Simulation summary

[MACE-MPA-0+D3(BJ) (machine-learned potential)] monoclinic Pb3ZrHfTiO9 (space group No. 6) (remark: doubtful: the cell and its end members may not have kept one structure): enthalpy of mixing ΔH_mix from the Pm end members Pb3ZrTi2O9 and Pb3ZrHf2O9 = 1.094 meV/atom